Compound  Symmetry  measured  Theory  Result
TaMoSb  #129  -  DFT-r2SCAN  density 10.91 g/cm³; energy above competing phases 259 meV/atom; cohesive energy 5.30 eV/atom; states at Fermi level 0.58 per eV per atom
CaYS2  R-3m  -  DFT-r2SCAN  density 3.67 g/cm³; energy above competing phases 18 meV/atom; cohesive energy 5.37 eV/atom; states at Fermi level 0.33 per eV per atom
alpha-Li3N  -  density 1.27 g/cm³  DFT-r2SCAN  density 1.33 g/cm³; energy above competing phases -252 meV/atom; cohesive energy 2.83 eV/atom
Co3B  Pnma  density 8.13 g/cm³ (orthorhombic)  DFT-r2SCAN  density 8.43 g/cm³; energy above competing phases 36 meV/atom; cohesive energy 5.20 eV/atom; states at Fermi level 0.78 per eV per atom
TiNbB4  #71  -  DFT-r2SCAN  density 5.73 g/cm³; energy above competing phases -4 meV/atom; cohesive energy 6.93 eV/atom; states at Fermi level 0.24 per eV per atom
KSnSb  #160  -  r2SCAN+rVV10  density 4.28 g/cm³; energy above competing phases 15 meV/atom; cohesive energy 2.81 eV/atom
CeBeB  P-62m  -  DFT-r2SCAN  density 5.97 g/cm³; energy above competing phases 407 meV/atom; cohesive energy 4.58 eV/atom; states at Fermi level 0.99 per eV per atom
Sn4O(PO4)2  #88  -  r2SCAN+rVV10  density 3.94 g/cm³; cohesive energy 4.95 eV/atom